Computed values

We ran PBEsol on Ruddlesden-Popper Sr₄Ti₃O₁₀ with 2 Ti replaced by Zr per 2 formula units (lowest-energy configuration located, stress-free cell, space-group symmetry P21/c, ideal RP axes chosen with a ≤ b) (remark: the same calculation in PBEsol on the r2SCAN+rVV10 structure missed its lab check; the Ruddlesden-Popper cell can't hold tilts that may lower it) and found that its optical permittivity along a is 5.13, its optical permittivity along b is 5.13 and its optical permittivity along c is 5.07. We ran LDA on perovskite-phase BaTiO₃ with Na occupying 4 of the Ba sites and Ta occupying 4 of the Ti sites in 8 formula units (unstressed Cc phase, one quasi-random configuration, a ≤ b ≤ c in the pseudocubic frame) (remark: the same calculation in PBEsol on the r2SCAN+rVV10 structure missed its lab check) and found that its optical permittivity along a is 5.66, its optical permittivity along b is 5.54 and its optical permittivity along c is 5.54. We ran PBEsol on r2SCAN+rVV10 geometries on a periodic anatase TiO₂/HfO₂ (001) heterostructure ((5/1) cation-plane superlattice, fully relaxed to zero stress, SG C2, a ≤ b in the undistorted anatase setting) (remark: this method missed its lab check) and found that its optical permittivity along a is 6.42, its optical permittivity along b is 6.42 and its optical permittivity along c is 5.76. We ran PBEsol on perovskite-phase SrZrO₃ with 1 yttrium substituted for zirconium and 1 hydrogen interstitial for every 8 formula units (most stable configuration found, fully relaxed, P1 symmetry, pseudocubic a ≤ b ≤ c) (remark: the same calculation in PBEsol on the r2SCAN+rVV10 structure missed its lab check) and found that its optical permittivity along a is 4.56, its optical permittivity along b is 4.47 and its optical permittivity along c is 4.58. We ran LDA on rs-MgO (16-f.u. supercell, 4 Mg replaced with Cd) (one SQS supercell relaxed to zero stress, P1 symmetry, pseudocubic a ≤ b ≤ c) (remark: the same calculation in PBEsol on the r2SCAN+rVV10 structure missed its lab check) and found that its optical permittivity along a is 3.76, its optical permittivity along b is 3.77 and its optical permittivity along c is 3.87. When (Zn, Ta) co-doped SrHfO₃ perovskite (1 Zn and 2 Ta on Hf sites per 8 f.u.) (lowest-energy configuration found, zero stress, space group P1̄, pseudocubic axes with a ≤ b ≤ c) is calculated with PBEsol (remark: the same calculation in PBEsol on the r2SCAN+rVV10 structure missed its lab check), the optical permittivity along a is 4.56, the optical permittivity along b is 4.54 and the optical permittivity along c is 4.56. We ran PBEsol on Ruddlesden-Popper-type Sr₅Sn₄O₁₃ (stress-free crystal, space group 36 (Cmc21), undistorted RP cell directions, a no longer than b) (remark: the same calculation in PBEsol on the r2SCAN+rVV10 structure missed its lab check) and found that its optical permittivity along a is 4.33, its optical permittivity along b is 4.33 and its optical permittivity along c is 4.29. When potassium-substituted perovskite SrHfO₃ with 1 O vacancy, 2 K for Sr per 8 formula units (lowest-energy configuration found, zero stress, space group Pm, pseudocubic axes with a ≤ b ≤ c) is calculated with PBEsol on r2SCAN+rVV10 geometries (remark: this method missed its lab check), the optical permittivity along a is 4.31, the optical permittivity along b is 4.35 and the optical permittivity along c is 4.28. We ran PBEsol on rock-salt MgO with 1 Sc and 1 Li on Mg sites in a 16-formula-unit supercell (lowest-energy configuration found, zero stress, space group I4/mmm, pseudocubic axes with a ≤ b ≤ c) (remark: the same calculation in PBEsol on the r2SCAN+rVV10 structure missed its lab check) and found that its optical permittivity along a is 3.31, its optical permittivity along b is 3.31 and its optical permittivity along c is 3.32. When (Zn, Ta) co-doped BaZrO₃ perovskite (1 Zn and 2 Ta on Zr sites per 8 f.u.) (lowest-energy configuration found, zero stress, space group P4/mmm, pseudocubic axes with a ≤ b ≤ c) is calculated with PBEsol on r2SCAN+rVV10 geometries (remark: this method missed its lab check; its symmetry isn't settled), the optical permittivity along a is 4.97, the optical permittivity along b is 4.97 and the optical permittivity along c is 4.97. We ran PBEsol on r2SCAN+rVV10 geometries on a periodic anatase TiO₂/SiO₂ (100) heterostructure (2/2 layers, no applied stress, P2/m structure, ideal anatase setting) (remark: this method missed its lab check) and found that its optical permittivity along a is 4.26, its optical permittivity along b is 5.05 and its optical permittivity along c is 4.55. We ran LDA on perovskite BaZrO3 with 4 Sn for Zr in 8 formula units (one quasi-random cell, stress-free, space group P2/m, pseudocubic axes a ≤ b ≤ c) (remark: the same calculation in PBEsol on the r2SCAN+rVV10 structure missed its lab check; its symmetry isn't settled) and found that its optical permittivity along a is 4.71, its optical permittivity along b is 4.72 and its optical permittivity along c is 4.73. When perovskite SrTiO3 with 4 Bi for Sr and 4 Sc for Ti in 8 formula units (one quasi-random cell, stress-free, space group Cc, pseudocubic axes a ≤ b ≤ c) is calculated with LDA (remark: the same calculation in PBEsol on the r2SCAN+rVV10 structure missed its lab check), the optical permittivity along a is 6.01, the optical permittivity along b is 5.85 and the optical permittivity along c is 5.85. When BaTiO₃ (perovskite, 8 f.u.) with Zn-for-Ti substitution (×1) and O vacancy (×1) (most favorable arrangement found, cell and ions relaxed, space group Cm (No. 8), referred to pseudo-cubic axes a ≤ b ≤ c) is calculated with LDA (remark: the same calculation in PBEsol on the r2SCAN+rVV10 structure missed its lab check), the optical permittivity along a is 6.08, the optical permittivity along b is 6.08 and the optical permittivity along c is 5.78. When perovskite KNbO3 ((111) film at -2% biaxial strain, space group R3m, pseudocubic axes a ≤ b ≤ c) is calculated with PBEsol on r2SCAN+rVV10 geometries (remark: this method missed its lab check), the optical permittivity along a is 5.67, the optical permittivity along b is 5.67 and the optical permittivity along c is 5.67. When perovskite-phase CaTiO₃ with 1 scandium substituted for titanium and 1 hydrogen interstitial for every 8 formula units (most stable configuration found, fully relaxed, P1 symmetry, pseudocubic a ≤ b ≤ c) is calculated with PBEsol on r2SCAN+rVV10 geometries (remark: this method missed its lab check), the optical permittivity along a is 5.83, the optical permittivity along b is 5.57 and the optical permittivity along c is 5.64.